{"compound": "Y₂Ag", "space_group": "I4/mmm", "method": "DFT-r2SCAN", "formation energy from the elements [eV per atom]": -0.19}
{"compound": "AgAsSe", "space_group": "Pnma", "method": "DFT-r2SCAN", "formation energy from the elements [eV per atom]": -0.09}